NbRbO3 in R3m, No. 160 / HSE06 hybrid DFT / calculated direct band gap: 4.85 eV
Cs2RbTa3O12B2 (111) surface in Amm2, No. 38 / r2SCAN meta-GGA / specific surface energy: 0.96 J m-2
Al2CaSiS6 in Cccm, No. 66 / HSE06 hybrid DFT / calculated bandgap energy: 4.29 eV
ordered Zr0.5Ti0.5O2 in P2/c, No. 13, temperature: 300 / Boltzmann equation in PET-MAD, on a structure that the potential relaxed and DFT didn't / average κ_L at 300 K (MLIP, BTE): 5.64 W m-1 K-1 / highest principal lattice thermal conductivity at 300 K from the Peierls–Boltzmann equation with a machine-learned force field: 7.14 W m-1 K-1 / min. principal κ_L (300 K, BTE, MLIP): 3.89 W m-1 K-1 / κ_ph anisotropy ratio (max/min, 300 K, MLFF + BTE): 1.84 / directionally averaged lattice thermal conductivity κ_L of the isotopically pure crystal at 300 K from the phonon BTE with an ML potential: 5.68 W m-1 K-1 / MLIP-predicted mean relative line width of the phonon modes at 300 K from the Peierls-Boltzmann equation: 2.70 %
BaTh2GeNb2O12 in C2/c / r2SCAN meta-GGA / magnetic moment per atom: 0.00 μ_B/atom
Bi6O6TeBr4 in Amm2, No. 38 / HSE06 hybrid DFT / V/N: 22.6 Å³ per atom
Bi6TeO12 in C2/m, No. 12 / r2SCAN meta-GGA / V/N: 19.0 Å³ per atom
Nb5NiAl2 in I4/mcm / DFT (PBEsol) / ρ: 7.38 g/cm³ / ΔE vs. competing phases: 60 meV atom⁻¹ / density of states at the Fermi level: 0.74 per eV per atom
HfPd2Ag3 in P4/mmm, (113) surface / DFT (PBEsol) / specific surface energy: 1.35 J m-2
NiCoGe4 in P4/mmm, No. 123 / r2SCAN meta-GGA / V/N: 14.9 Å³ per atom
WTaB2 in Amm2, No. 38, gap: HSE06, wavelength: 193, period: 100, width: 30, height: 150 / Meep, on r2SCAN / ER of the wire-grid polarizer (WGP) at 193 nm: 25.6 dB / WGP transmittance at 193 nm: 31 %
ZnMgSrN2 in P3m1, No. 156 / Meep, on r2SCAN with the gap of HSE06 / ER of the wire-grid polarizer (WGP) at 193 nm: 47.2 dB / WGP transmittance at 193 nm: 27 %